Compound	Case	Method	Remark	In 1s XPS binding energy shift (initial-state approximation) referenced to the mean of all In sites in the defect-free film [eV]	Defect-induced initial-state shift in the In 1s binding energy of the same atom [eV]
amorphous InGaZnO$_4$ quenched at 270 K/ps	In atom (bonded to 6 O; 2.86 Å from the defect) at interstitial H (charge -1; as a hydroxyl; nearest metals Zn at 2.5 Å, Ga at 2.6 Å, Zn at 2.6 Å, Ga at 2.8 Å and In at 2.8 Å)	r2SCAN	not checked against measurements; a learned potential made the glass; it may ionize in a larger cell; metals trap two of the electrons, and in HSE06 such forms are almost never as stable as charge +1; without the cell's charged background, about 0.2 eV higher per unit of positive charge; with the core hole its sign may differ	-0.05	0.00
amorphous oxide with a metal composition of In:Ga:Zn = 2:1:1	In atom (bonded to 5 O; to 4 O without the defect; 3.80 Å from the defect) at an O vacancy holding two H (charge +2; as one H on metal and a hydroxyl; the missing O was bonded to 3 In; nearest metals In at 1.9 Å, In at 2.1 Å, In at 2.3 Å, In at 3.1 Å and Ga at 3.3 Å)	r2SCAN	not checked against measurements; a learned potential made the glass; without the cell's charged background, about 0.2 eV higher per unit of positive charge; with the core hole its sign may differ	0.42	0.24
amorphous oxide with a metal composition of In:Ga:Zn = 10:1:1	In atom (bonded to 5 O; 3.20 Å from the defect) at an O vacancy holding one H (charge +1; as H on metal; the missing O was bonded to 2 In and 1 Ga; nearest metals Ga at 2.0 Å, In at 2.4 Å, In at 2.7 Å, In at 3.1 Å and In at 3.3 Å)	r2SCAN	not checked against measurements; a learned potential made the glass; without the cell's charged background, about 0.2 eV higher per unit of positive charge; with the core hole its sign may differ	0.21	0.12
amorphous oxide with a metal composition of In:Ga:Zn = 3:1:1	In atom (bonded to 5 O; 3.62 Å from the defect) at an O vacancy (charge 0; the missing O was bonded to 3 In; nearest metals In at 1.7 Å, In at 2.0 Å, In at 2.6 Å, Zn at 3.3 Å and In at 3.6 Å)	r2SCAN	not checked against measurements; a learned potential made the glass; with the core hole its sign may differ	0.07	-0.10
amorphous In-Ga-Zn oxide (In:Ga:Zn = 1:1:2)	In atom (bonded to 6 O; 3.46 Å from the defect) at interstitial H (charge -1; as H on metal; nearest metals Zn at 1.7 Å, In at 1.9 Å, Zn at 2.7 Å, Ga at 2.9 Å and Zn at 3.4 Å)	r2SCAN	not checked against measurements; a learned potential made the glass; usually not the lowest form at this charge; includes a lasting rearrangement of the glass; without the cell's charged background, about 0.2 eV higher per unit of positive charge; with the core hole its sign may differ	-0.18	0.10
amorphous oxide with a metal composition of In:Ga:Zn = 1:3:2	In atom (bonded to 5 O; 3.99 Å from the defect) (the lower in shift of 2 such) at an O vacancy (charge +2; the missing O was bonded to 2 In, 1 Ga and 1 Zn; nearest metals Ga at 2.1 Å, In at 2.3 Å, Zn at 2.5 Å, In at 2.7 Å and Ga at 3.6 Å)	r2SCAN	not checked against measurements; a learned potential made the glass; includes a lasting rearrangement of the glass; without the cell's charged background, about 0.2 eV higher per unit of positive charge; with the core hole its sign may differ	0.24	0.16
amorphous In-Ga-Zn oxide (In:Ga:Zn = 4:1:1)	In atom (bonded to 6 O; 3.92 Å from the defect) at an O vacancy holding one H (charge +1; as H on metal; the missing O was bonded to 3 In and 1 Zn; nearest metals Zn at 1.9 Å, In at 2.1 Å, In at 2.2 Å, In at 2.4 Å and In at 3.6 Å)	r2SCAN	not checked against measurements; a learned potential made the glass; without the cell's charged background, about 0.2 eV higher per unit of positive charge; with the core hole its sign may differ	-0.07	0.15
amorphous oxide with a metal composition of In:Ga:Zn = 3:1:2	In atom (with a share of the trapped electrons; neighbours O at 2.11, 2.13 and 2.17 Å; nearest metal In at 2.80 Å; 3.19 Å from the defect) at an O vacancy holding one H (charge -1; as H on metal; the missing O was bonded to 1 In, 1 Ga and 2 Zn; nearest metals Zn at 1.9 Å, Ga at 1.9 Å, Zn at 2.4 Å, In at 3.2 Å and Ga at 3.4 Å)	r2SCAN	not checked against measurements; a learned potential made the glass; it may ionize in a larger cell; metals trap two of the electrons, and in HSE06 such forms are almost never as stable as charge +1; without the cell's charged background, about 0.2 eV higher per unit of positive charge; with the core hole its sign may differ	0.40	0.19
amorphous oxide with a metal composition of In:Ga:Zn = 4:2:3	In atom (bonded to 6 O; 2.60 Å from the defect) at interstitial H (charge -1; as a hydroxyl; nearest metals In at 2.6 Å, In at 2.8 Å, Zn at 2.8 Å, In at 2.9 Å and Zn at 3.0 Å)	r2SCAN	not checked against measurements; a learned potential made the glass; it may ionize in a larger cell; metals trap two of the electrons, and in HSE06 such forms are almost never as stable as charge +1; without the cell's charged background, about 0.2 eV higher per unit of positive charge; with the core hole its sign may differ	-0.68	-0.13
amorphous oxide with a metal composition of In:Ga:Zn = 2:1:3	In atom (bonded to 5 O; 3.05 Å from the defect) at an O vacancy (charge +2; the missing O was bonded to 1 In, 1 Ga and 2 Zn; nearest metals Zn at 2.1 Å, Zn at 2.2 Å, In at 2.4 Å, Ga at 2.5 Å and In at 3.0 Å)	r2SCAN	not checked against measurements; a learned potential made the glass; without the cell's charged background, about 0.2 eV higher per unit of positive charge; with the core hole its sign may differ	-0.17	0.06